Calculated properties

r2SCAN+rVV10 with HSE06 band edges gives a vacant As site (VAs) in AsS (Pbcn, No. 60) (8d site (0.12, 0.14, 0.2)) an unpaired-electron count n<sub>unp</sub> at a net charge of +1 of 0.00, an unpaired-electron count n<sub>unp</sub> at a net charge of -1 of 0.00 and an unpaired-electron count n<sub>unp</sub> at a net charge of -2 of 1.

r2SCAN with HSE06 band edges gives interstitial La (La<sub>i</sub>) in LaO<sub>6</sub>Y<sub>3</sub> (C2, No. 5) an unpaired-electron count n<sub>unp</sub> at a net charge of +3 of 0.00, an unpaired-electron count n<sub>unp</sub> at a net charge of +2 of 1, an unpaired-electron count n<sub>unp</sub> at a net charge of +1 of 2 and an unpaired-electron count n<sub>unp</sub> at a net charge of -1 of 4.

r2SCAN with HSE06 band edges gives Ge vacancy in Y4GeO8 (Pnma) an unpaired-electron count n<sub>unp</sub> at a net charge of +2 of 0.00, an unpaired-electron count n<sub>unp</sub> at a net charge of +1 of 1, an unpaired-electron count n<sub>unp</sub> at a net charge of 0 of 0.00, an unpaired-electron count n<sub>unp</sub> at a net charge of -2 of 0.00, an unpaired-electron count n<sub>unp</sub> at a net charge of -3 of 1 and an unpaired-electron count n<sub>unp</sub> at a net charge of -4 of 0.00.

r2SCAN+rVV10 with HSE06 band edges gives a vacant S site (VS) in SSeW (P-6m2, No. 187) an unpaired-electron count n<sub>unp</sub> at a net charge of 0 of 0.00 and an unpaired-electron count n<sub>unp</sub> at a net charge of -1 of 1.

r2SCAN with HSE06 band edges gives Cl on O's site in In6WO12 (R-3) (site 18f at 0.02 0.18 0.88) (remark: further charges may be stable) an unpaired-electron count n<sub>unp</sub> at a net charge of +1 of 0.00 and an unpaired-electron count n<sub>unp</sub> at a net charge of 0 of 1.

r2SCAN+rVV10 with HSE06 band edges gives a vacant Ca site (VCa) in BaCa<sub>5</sub>Te<sub>6</sub> (C2/m, No. 12) (Wyckoff position 4g (0, 0.33, 0)) an unpaired-electron count n<sub>unp</sub> at a net charge of -1 of 1 and an unpaired-electron count n<sub>unp</sub> at a net charge of -2 of 0.00.

r2SCAN with HSE06 band edges gives a Fe-on-Sn substitution (FeSn) in Cu<sub>2</sub>HgSSe<sub>3</sub>Sn (Cm, No. 8) (remark: further charges may be stable) an unpaired-electron count n<sub>unp</sub> at a net charge of 0 of 4 and an unpaired-electron count n<sub>unp</sub> at a net charge of -1 of 5.

r2SCAN with HSE06 band edges predicts that a vacant Pd site (VPd) in LaO<sub>6</sub>PdSb (P312, No. 149) (remark: further charges may be stable) has an unpaired-electron count n<sub>unp</sub> at a net charge of +1 of 1, an unpaired-electron count n<sub>unp</sub> at a net charge of 0 of 0.00, an unpaired-electron count n<sub>unp</sub> at a net charge of -1 of 1, an unpaired-electron count n<sub>unp</sub> at a net charge of -2 of 0.00 and an unpaired-electron count n<sub>unp</sub> at a net charge of -4 of 0.00.